gaseous ZrOBr2⁺, doublet, cation of: dibromooxozirconium | ωB97X-D3(BJ) | E_ZPE 0.123 eV
gaseous Ni(EtCp)H⁺, doublet, cation of: (ethylcyclopentadienyl)hydridonickel | ωB97X-D3(BJ) | E_ZPE 4.018 eV
gaseous Bi(OtBu)3⁺, doublet, cation of: tris(tert-butoxo)bismuth | ωB97X-D3(BJ) | E_ZPE 10.262 eV
gaseous AlH2(CF3), name: dihydrido(trifluoromethyl)aluminium | ωB97X-D3(BJ) | E_ZPE 0.729 eV | harmonic wavenumber of the lowest-frequency vibration 87 cm-1 | highest harmonic frequency ω_max 2006 cm-1
gaseous Zn(MeCp)2, name: bis(methylcyclopentadienyl)zinc | ωB97X-D3(BJ) | E_ZPE 6.065 eV
gaseous GaMe2(tBu)⁺, doublet, cation of: (tert-butyl)dimethylgallium | ωB97X-D3(BJ) | E_ZPE 5.242 eV
gaseous GeHF2Cl⁺, doublet, cation of: chlorodifluorogermane | ωB97X-D3(BJ) | E_ZPE 0.370 eV | harmonic wavenumber of the lowest-frequency vibration 88 cm-1 | highest harmonic frequency ω_max 2313 cm-1
gaseous WCl3(NH2)⁻, quartet, anion of: amidotrichlorotungsten | ωB97X-D3(BJ) | E_ZPE 0.786 eV | harmonic wavenumber of the lowest-frequency vibration 66 cm-1 | highest harmonic frequency ω_max 3650 cm-1
gaseous AlClBr2, name: dibromochloroaluminium | ωB97X-D3(BJ) | E_ZPE 0.113 eV
gaseous AlMe(SMe), name: (methanethiolato)(methyl)aluminium | ωB97X-D3(BJ) | E_ZPE 2.033 eV
gaseous c-Si5H10, name: cyclopentasilane | ωB97X-D3(BJ) | E_ZPE 2.375 eV
gaseous GeF2⁺, doublet, cation of: difluorogermylene | ωB97X-D3(BJ) | E_ZPE 0.110 eV
gaseous RuCl(OH)⁻, quartet, anion of: chloro(hydroxo)ruthenium | ωB97X-D3(BJ) | E_ZPE 0.341 eV
gaseous SnCl3(NSi2H6), name: trichloro(disilylamido)tin | ωB97X-D3(BJ) | E_ZPE 1.678 eV
gaseous Te(NHMe)2⁻, doublet, anion of: bis(methylamido)tellurium | ωB97X-D3(BJ) | E_ZPE 2.862 eV
gaseous ZrCl(OH)⁺, doublet, cation of: chloro(hydroxo)zirconium | ωB97X-D3(BJ) | E_ZPE 0.384 eV
gaseous LaCl2(NCO), name: dichloro(isocyanato)lanthanum | ωB97X-D3(BJ) | E_ZPE 0.396 eV | harmonic wavenumber of the lowest-frequency vibration 16 cm-1 | highest harmonic frequency ω_max 2306 cm-1
gaseous InCl2(OH), name: dichloro(hydroxo)indium | ωB97X-D3(BJ) | E_ZPE 0.422 eV | harmonic wavenumber of the lowest-frequency vibration 90 cm-1 | highest harmonic frequency ω_max 3887 cm-1
gaseous SbO(OH)2⁻, singlet, anion of: dihydroxooxoantimony | ωB97X-D3(BJ) | E_ZPE 0.787 eV | harmonic wavenumber of the lowest-frequency vibration 171 cm-1 | highest harmonic frequency ω_max 3825 cm-1
gaseous TiCpH⁺, doublet, cation of: (cyclopentadienyl)hydridotitanium | ωB97X-D3(BJ) | E_ZPE 2.459 eV
gaseous SiH3I, name: iodosilane | ωB97X-D3(BJ) | E_ZPE 0.700 eV | harmonic wavenumber of the lowest-frequency vibration 385 cm-1 | highest harmonic frequency ω_max 2287 cm-1
gaseous ScCl2(NHMe)⁺, doublet, cation of: dichloro(methylamido)scandium | ωB97X-D3(BJ) | E_ZPE 1.492 eV
gaseous Nb(NtBu)Br3, name: tribromo(tert-butylimido)niobium | ωB97X-D3(BJ) | E_ZPE 3.549 eV
gaseous Pt(OAc)⁺, singlet, cation of: (acetato)platinum | ωB97X-D3(BJ) | E_ZPE 1.400 eV | harmonic wavenumber of the lowest-frequency vibration 66 cm-1 | highest harmonic frequency ω_max 3194 cm-1